Calculations on Ga₃Al₃P₅As (P3m1) with DFT (PBEsol) yield a lattice parameter a of 3.870 angstrom, a c of 19.13 angstrom, a density of 3.479 g/cm³, an average nearest-neighbor distance of 2.371 angstrom, a shortest Al–X distance (X in the first shell) of 2.368 angstrom and a maximum first-shell Al–neighbour separation r_max of 2.408 angstrom.

With LAK, we obtain for paraelectric CDP (shear strain of +3.38% between the [001] and [010] directions) a theoretical energy gap of 5.74 eV.

Calculations on ordered HgS₀.₅Se₀.₅ (P3m1) with PET-OMat-S (machine-learned potential) yield a bulk modulus B_0 of 45 GPa.

Calculations on romarchite (stannous oxide) ((100)-plane biaxial strain: +1.6%, cell clamped out of plane) with PBE+D3(BJ) (remark: without LO-TO splitting) yield a highest phonon wavenumber at q = 0 (without LO–TO splitting) of 435 1/cm.

With HSE06@PBE, we obtain for Be4I5Br3 (P1) (-1.5% biaxial strain in the (001) plane) a theoretical energy gap of 5.30 eV.

With DFT (PBE), we obtain for Pt3Ir5Si8 (Cm) (on the lattice of Pt3Ni5Si8) an average nearest-neighbor distance of 2.363 angstrom and an average distance from the Ir site to the atoms in its nearest-neighbour shell of 2.550 angstrom.

With DFT (PBEsol), we obtain for Sr₃HfTi₂O₉ (P4/mmm) (under uniaxial strain of +2.4% in the [001] direction) a volume per atom of 12.7 Å³/atom.

Calculations on NaCl (Fm-3m) (on the lattice of NaBr) with DFT (PBEsol) yield an average nearest-neighbor distance of 2.965 angstrom and an average Cl-site bond length (6 nearest neighbors) of 2.965 angstrom.

Calculations on ordered Ta₀.₂₅Nb₀.₇₅N (P-6m2) (under uniaxial strain of -1.5% in the [0001] direction) with PET-OMAD-S (machine-learned potential) yield a strain energy of 4.866 meV per atom and a uniaxial stress (+ tensile, − compressive) of -9.683 GPa.

With MACE-MPA-0 (machine-learned potential), we obtain for Zr5CN4 (C2/m) a Voigt–Reuss–Hill shear modulus of 150.1 GPa, a modulus of elasticity (Hill average) of 375.0 GPa, a Poisson's ratio from the Hill-averaged bulk and shear moduli of 0.249, a longitudinal wave velocity of the polycrystalline aggregate of 7.990 km/s, a transverse elastic wave velocity in the polycrystal of 4.618 km/s and a Debye characteristic temperature from elastic data of 660.0 K.

Calculations on In₂GaAlS₆ (P-6m2) with SevenNet-l3i5 (machine-learned potential) yield a Voigt–Reuss–Hill shear modulus of 25.05 GPa, a modulus of elasticity (Hill average) of 67.65 GPa, an elastic constant C11 of 107.6 GPa, an elastic constant C12 of 76.59 GPa, an elastic constant C13 of 49.92 GPa and an elastic constant C33 of 112.2 GPa.

With HSE06 hybrid DFT, we obtain for a sheet of PtS2 (+4% biaxial strain in its plane) an ionization potential of 6.87 eV.

With DFT (PBE), we obtain for CsRbCl8 (Pc) (+0.75% biaxial strain in the (100) plane) a theoretical energy gap of 2.48 eV.

Calculations on ordered Hf₀.₅Zr₀.₅O₂ (P-4m2) (+0.75% biaxial strain parallel to (001)) with TPSS yield a theoretical energy gap of 4.37 eV.

With DFT (PBEsol), we obtain for SnCdSeTe (Pmm2) a lowest ω_opt(Γ) (< 0 if imaginary) of 42.02 1/cm.

Calculations on MgGd3Ni14 (R3m) with PBE+U yield a largest on-site spin moment of 6.950 μB.

With r2SCAN+D3(BJ), we obtain for Zr2TiSSe5 (Cm) (+1% uniaxial strain along [010]) a lattice parameter a of 13.75 angstrom, a length of lattice vector b of 3.728 angstrom, a c of 8.759 angstrom, a density of 5.050 g/cm³, an average nearest-neighbor distance of 2.578 angstrom and a shortest S–X distance (X in the first shell) of 2.429 angstrom.

Calculations on Mg2CdSn5O8 (Pm) (at 6 GPa) with r2SCAN+D3(BJ) yield a lattice parameter a of 7.953 angstrom, a length of lattice vector b of 3.471 angstrom, a c of 9.051 angstrom, a density of 6.070 g/cm³, an average nearest-neighbor distance of 2.068 angstrom and a shortest Cd–X distance (X in the first shell) of 2.226 angstrom.

With DFT (PBEsol), we obtain for a 2D slab of TiPt₂S₂Se₄ (+2% uniaxial strain along the shortest lattice vector) an electron band mass of 0.89 m0.

Calculations on LiAg₂ (P2/m) with SevenNet-l3i5 (machine-learned potential) yield a lowest ω_opt(Γ) (< 0 if imaginary) of 49.49 1/cm.

With DFT (PBE), we obtain for GeSi₂N₄ (R3m) (under uniaxial strain of +1.2% in the [1-100] direction) an electron band mass of 0.38 m0.

With r2SCAN+D3(BJ), we obtain for paraelectric antimony sulfide iodide (Pnma) (under uniaxial strain of +1.2% in the [010] direction) a strain energy of 0.735 meV per atom and a uniaxial stress (+ tensile, − compressive) of 0.656 GPa.

With revPBE, we obtain for Ti₃V₂CN₄ (R-3m) a DOS within ~0.2 eV of E_F of 0.483 states/eV per atom.

With AM05, we obtain for ThMg₂ (Fd-3m) a DOS within ~0.2 eV of E_F of 0.893 states/eV per atom.